DFT results

Q: What does r2SCAN give for the Si2Th3(100) surface [P4/mbm]?
A: The work function φ is 2.92 eV.

Q: What does Boltzmann equation in r2SCAN+rVV10, with Ba's mass set to 87.6 give for Ba2BrSb [R-3m] (temperature: 300, mass of: Ba, mass: 87.6)?
A: The share of κ_lat due to interband phonon tunnelling at room temperature (r2SCAN, Boltzmann equation, mass substitution on one element) is 5.13 %, the four-phonon contribution to the total scattering rate of heat-carrying phonons at room temperature with one element's mass modified (BTE, r2SCAN) is 16.4 %, the Λ50 at room temperature (phonon BTE, r2SCAN, mass of one element changed) is 14.9 nm, the κL along a at room temperature (BTE, r2SCAN, one element's mass modified) is 1.71 W m⁻¹ K⁻¹, the phonon thermal conductivity along the b axis at room temperature from r²SCAN Boltzmann transport calculations with the mass of one atomic species modified is 1.71 W m⁻¹ K⁻¹ and the c-axis lattice thermal conductivity at room temperature from the Boltzmann transport equation in r2SCAN with the atomic mass of one element altered is 1.07 W m⁻¹ K⁻¹.

Q: What does r2SCAN+rVV10 give for Al2Mg2S5 [P-3m1]?
A: The a-axis lattice thermal conductivity at room temperature (r2SCAN, phonon BTE) is 15.39 W m⁻¹ K⁻¹, the b-axis lattice thermal conductivity at room temperature from the Boltzmann transport equation with r2SCAN is 15.39 W m⁻¹ K⁻¹, the κL,c(300 K) from DFT (r2SCAN) + phonon BTE is 1.46 W m⁻¹ K⁻¹, the Λ50 at room temperature (phonon BTE, r2SCAN) is 29.8 nm, the Tr(κL)/3 of the isotopically pure material at room temperature (BTE, r2SCAN functional) is 10.89 W m⁻¹ K⁻¹ and the τ_4ph⁻¹/τ_tot⁻¹ for heat-carrying modes (r2SCAN-BTE, T = 300 K) is 6.2 %.

Task: estimate the r2SCAN, for the best-conducting or the mean polarisation result for Ti3NbIr2 [Cmmm] (remark: above a zero of ε1 at 0.85 eV that is too damped to count).
Answer: energy of the first plasmon for the polarisation of highest conductivity or averaged over polarisations 11.46 eV

Task: estimate the PBEsol result for CrV2W [Immm].
Answer: formation energy -0.06 eV per atom

Task: estimate the r2SCAN+rVV10 result for the In5LaPd(113) surface [P4/mmm].
Answer: work function φ 3.86 eV

Q: What does HSE06+D3 give for Sb2SiTe4 [R-3m]?
A: The ρ_calc is 6.59 g cm⁻³ and the ΔE vs. competing phases is 82 meV per atom.

Q: What does HSE06 with spin-orbit coupling give for GeSbSe [C2/m]?
A: The signed inversion gap at the HSE06 level (positive if normal, negative if inverted) is 1.20 eV, the HSE06+SOC band gap is 0.37 eV and the topologically nontrivial band gap calculated with HSE06 is 0.00 eV.